With r2SCAN, we obtain for hexagonal BaRh6P4 in No. 187 a formation energy of -0.77 eV per atom.